Simulation summary

1. BaCuCrTe₃ (P2₁/m): DFT (r2SCAN) formation energy -0.9 eV per atom
2. MgSc₆Cu₅ (Cmmm): MACE-MPA-0 (machine-learned potential) bulk modulus 71 GPa
3. La₂Ni₂GeSi (P-6m2), Pt at the Ni position (Pt_Ni) (next to 3 Ge), substitution level 1/8: DFT (r2SCAN) substitution energy -1.2 eV
4. PdAuSnBi (P3m1): HISS density of states within about 0.4 eV of the Fermi level 0.354 states/eV per atom